First-principles data

r2SCAN+rVV10 predicts that wurtzite ZnO with Na on 8.33% of the cation sites and B on 8.33% of the cation sites (stress-free, one quasi-random Zn40Na4B4O48 cell) (remark: not checked against measurements) has an ε$_{⊥}$^S (static, E ⊥ c) of 9.02 and an ε$_{∥}$(0) for E ∥ c at fixed strain of 10.21. LDA predicts that wurtzite ZnS with Cd on 41.7% of the cation sites (stress-free, one quasi-random Zn28Cd20S48 cell) (remark: not checked against measurements) has an ε$_{⊥}$^S (static, E ⊥ c) of 8.96, an ε$_{∥}$(0) for E ∥ c at fixed strain of 9.49, an optical dielectric constant normal to the c-axis of 6.24 and an ε$_{∞}$,∥ of 6.37. GGA-PBEsol gives wurtzite Al0.67Sc0.33N with As on 8.33% of the anion sites (stress-free, one quasi-random Al32Sc16N44As4 cell) an ε$_{⊥}$^S (static, E ⊥ c) of 11.62 and an ε$_{∥}$(0) for E ∥ c at fixed strain of 15.16. LDA predicts that w-BeO:Zn with Zn at 25% of cation sites (stress-free, one quasi-random Be36Zn12O48 cell) (remark: not checked against measurements) has an ε$_{⊥}$^S (static, E ⊥ c) of 7.61, an ε$_{∥}$(0) for E ∥ c at fixed strain of 8.41, an optical dielectric constant normal to the c-axis of 3.43 and an ε$_{∞}$,∥ of 3.51. r2SCAN+rVV10 predicts that wurtzite Al0.67Sc0.33N with Mg on 2.08% of the cation sites and Si on 2.08% of the cation sites (stress-free, one quasi-random Al30Sc16SiMgN48 cell) has an ε$_{⊥}$^S (static, E ⊥ c) of 9.42 and an ε$_{∥}$(0) for E ∥ c at fixed strain of 12.93. GGA-PBEsol gives wurtzite GaN doped with Ca on 18.8% of cation sites and charge-compensated by vacancies on 6.25% of the N sites (stress-free, one quasi-random Ga39Ca9N45 cell) (remark: not checked against measurements; the gap is narrow, which makes responses unsure) an ε$_{⊥}$^S (static, E ⊥ c) of 12.17 and an ε$_{∥}$(0) for E ∥ c at fixed strain of 13.50. r²SCAN predicts that cation-deficient wurtzite ZnO with 2.08% of cation sites vacant to compensate Ge on 2.08% of cation sites (stress-free, one quasi-random Zn46GeO48 cell) (remark: not checked against measurements) has an ε$_{⊥}$^S (static, E ⊥ c) of 9.01 and an ε$_{∥}$(0) for E ∥ c at fixed strain of 10.04. HSE predicts that sodium- and boron-codoped wurtzite ZnO, with 16.7% and 16.7% of cation sites occupied, respectively (stress-free, one quasi-random Zn32Na8B8O48 cell) (remark: not checked against measurements) has an ε$_{⊥}$^S (static, E ⊥ c) of 9.84 and an ε$_{∥}$(0) for E ∥ c at fixed strain of 9.71.